DFT results

crystal & space group & theory & result \\
\hline
Ti$_3$O$_5$ & P1, #1 & r²SCAN+U & electron mass (along a) 1.7 m_e; electron mass (normal to the ac plane) 8.6 m_e \\
Sb$_2$S$_3$ & P2$_1$/c, #14 & r²SCAN+rVV10 & electron mass (at 6° from the normal to the bc plane) 0.48 m_e; electron mass (along b) 1.6 m_e; electron mass (at 6° from c) 2.2 m_e \\
KLi$_2$SnF$_8$ & P$\bar{1}$, #2 & DFT-r2SCAN & electron mass (at 21° from a) 3.4 m_e; electron mass (at 21° from the normal to the ac plane) 13 m_e \\
CsNiInF$_6$ & Imma, #74 & r²SCAN+U & electron mass (along b) 0.56 m_e; electron mass (along c) 0.63 m_e; electron mass (along a) 0.64 m_e \\
BaCrCl4 & C2/m & r²SCAN+U+rVV10 & electron mass (along b) 1.4 m_e \\
Ge(BF$_4$)$_2$ & C2, #5 & r²SCAN+rVV10 & electron mass (at 12° from c) 1.6 m_e; electron mass (along b) 1.7 m_e; electron mass (at 12° from the normal to the bc plane) 2.7 m_e \\
NpBr$_4$ & P2/c, #13 & r²SCAN+rVV10 & electron mass (at 9° from c) 3.6 m_e; electron mass (along b) 9.6 m_e; electron mass (at 9° from the normal to the bc plane) 26 m_e \\
CsSr2GaO4 & Cmcm & DFT-r2SCAN & electron mass (along a) 0.35 m_e; electron mass (along c) 0.50 m_e; electron mass (along b) 0.59 m_e \\
RaSrCl$_4$ & P4/mmm, #123 & r²SCAN+rVV10 & electron mass (in the ab plane) 0.50 m_e; electron mass (along c) 0.47 m_e \\
CsAlTe$_2$ & C2/c, #15 & r²SCAN+rVV10 & electron mass (normal to the ab plane) 0.44 m_e; electron mass (along a) 0.71 m_e; electron mass (along b) 2.1 m_e \\
GeSi2As3 & C2/m & r²SCAN+rVV10 & electron mass (at 6° from the normal to the ab plane) 0.21 m_e; electron mass (along b) 0.45 m_e; electron mass (at 6° from a) 0.60 m_e \\
KFePaO$_5$ & C2/c, #15 & r²SCAN+U & electron mass (at 13° from a) 0.94 m_e; electron mass (along b) 0.98 m_e; electron mass (at 13° from the normal to the ab plane) 1.8 m_e \\
NaTl2GaI4 & P2/m & r²SCAN+rVV10 & electron mass (at 3° from [101]) 0.23 m_e; electron mass (along b) 0.29 m_e; electron mass (at 4° from [10−1]) 0.61 m_e \\
TlAgCoBr$_4$ & I$\bar{4}$, #82 & r²SCAN+U+rVV10 & electron mass (in the ab plane) 19 m_e \\
Fe2PdO5 & C2/c & r²SCAN+U & electron mass (along c) 0.86 m_e; electron mass (along b) 1.1 m_e; electron mass (normal to the bc plane) 1.5 m_e \\
Sr$_4$RhBr$_5$ & C2/m, #12 & r²SCAN+rVV10 & electron mass (along b) 0.21 m_e; electron mass (at 3° from c) 2.2 m_e; electron mass (at 3° from the normal to the bc plane) 9.3 m_e \\
KPbBiSe$_3$ & P2$_1$/m, #11 & r²SCAN+rVV10 & electron mass (along b) 0.15 m_e; electron mass (at 15° from [101]) 0.20 m_e; electron mass (at 21° from a) 1.8 m_e \\
LaMoN$_3$ & Pm, #6 & DFT-r2SCAN & electron mass (along b) 0.28 m_e; electron mass (at 4° from [101]) 0.43 m_e; electron mass (at 6° from [10−1]) 1.6 m_e \\
CsUPo$_2$ & P6$_3$/mmc, #194 & r²SCAN+rVV10 & electron mass (in the ab plane) 0.34 m_e; electron mass (along c) 0.58 m_e \\
MgCO$_3$ & P321, #150 & DFT-r2SCAN & electron mass (in the ab plane) 1.1 m_e; electron mass (along c) 1.3 m_e \\
(C$_4$H$_{10}$N$_2$)(C$_6$H$_6$O$_2$) & P$\bar{1}$, #2 & r²SCAN+rVV10 & electron mass (at 5° from a) 1.1 m_e; electron mass (at 14° from [011]) 8.4 m_e; electron mass (at 15° from [1−11]) 48 m_e \\
Cs$_8$ZrMo$_6$O$_{24}$ & C2/m, #12 & DFT-r2SCAN & electron mass (at 13° from the normal to the bc plane) 5.9 m_e; electron mass (at 13° from c) 22 m_e \\
InAlTeO$_6$ & P$\bar{3}$1c, #163 & DFT-r2SCAN & electron mass (in the ab plane) 0.30 m_e; electron mass (along c) 0.33 m_e \\
RbBi$_3$O$_4$Br$_2$ & Amm2, #38 & DFT-r2SCAN & electron mass (along a) 0.36 m_e; electron mass (along b) 0.37 m_e; electron mass (along c) 47 m_e \\
Tl$_3$Y$_3$PaS$_8$ & R$\bar{3}$m, #166 & r²SCAN+rVV10 & electron mass (in the ab plane) 2.0 m_e; electron mass (along c) 1.7 m_e \\
Mn$_4$SiO$_4$(TeO$_3$)Cl$_2$ & P2$_1$/m, #11 & r²SCAN+U+rVV10 & electron mass (along a) 2.4 m_e; electron mass (along b) 13 m_e; electron mass (normal to the ab plane) 36 m_e \\
C10H8CdN6S2 & Cmce & r²SCAN+rVV10 & electron mass (along a) 1.2 m_e; electron mass (along c) 3.3 m_e; electron mass (along b) 45 m_e \\
KNaAuBi & P21/m & r²SCAN+rVV10 & electron mass (along b) 0.12 m_e; electron mass (at 18° from c) 0.72 m_e; electron mass (at 18° from the normal to the bc plane) 1.0 m_e \\
C$_2$H$_5$N$_3$NaO$_4$PS & P$\bar{1}$, #2 & r²SCAN+rVV10 & electron mass (at 7° from b) 2.1 m_e; electron mass (at 29° from [10−1]) 11 m_e; electron mass (at 14° from [101]) 17 m_e \\
HgN$_2$Br$_2$ & C2/m, #12 & r²SCAN+rVV10 & electron mass (at 11° from a) 0.91 m_e; electron mass (along b) 1.2 m_e; electron mass (at 11° from the normal to the ab plane) 5.0 m_e \\
CsRbRuO$_4$ & P2$_1$/m, #11 & DFT-r2SCAN & electron mass (at 4° from a) 15 m_e \\
YbBr$_2$ & Pnnm, #58 & r²SCAN+rVV10 & electron mass (along c) 0.32 m_e; electron mass (along b) 0.51 m_e; electron mass (along a) 0.55 m_e \\